crystal & system & theory & remark & result \\
\hline
Zr(N(CH3)2)4-then-Si3H8 thermal ALD process for ZrSi2 on Si-terminated ZrSi2(021) (axes c < a < b) & doses: 10 Pa for 2 s then 100 Pa for 10 s, with 5 s purges & a mean-field microkinetic model on RPBE//rev-vdW-DF2 (worse than guessing on published processes) & this model missed its lab check; growth from the precursor alone may be false; the model has no sink for the precursor's carbon, so any that stays limits growth; no growth of ZrSi2; that may be false, as this functional puts deposition too far uphill & net Si growth per cycle (100 °C) 0.00 atoms/nm²; net Zr growth per cycle (100 °C) 0.00 atoms/nm²; net Si growth per cycle (200 °C) 0.00 atoms/nm²; net Zr growth per cycle (200 °C) 0.00 atoms/nm²; net Si growth per cycle (300 °C) 0.00 atoms/nm²; net Zr growth per cycle (300 °C) 0.00 atoms/nm² \\
thermal ALD of TiSi2 on Si/Ti-terminated C54-TiSi2(131) (axes a < b < c) from Ti(CH3CH(CH3)O)4, then SiHCl3, then H2 & doses: 10 Pa for 2 s then 100 Pa for 10 s then 100 Pa for 10 s, with 5 s purges & a mean-field microkinetic model on optB88-vdW//rev-vdW-DF2 (worse than guessing on published processes) & this model missed its lab check; growth from the precursor alone may be false; the model has no sink for the precursor's carbon, so any that stays limits growth; some by-products' volatility is assumed; saturation is unsure, as dense layers rebuild the surface; etching, with solid SiO2 favoured; that may be false, as this functional puts deposition too far uphill; etching may be this functional's error & net Si growth per cycle (300 °C) -0.49 atoms/nm²; net Ti growth per cycle (300 °C) -0.25 atoms/nm² \\